Calculated properties

1. InGaSe$_2$ in No. 123: DFT-PBE bulk modulus 53 GPa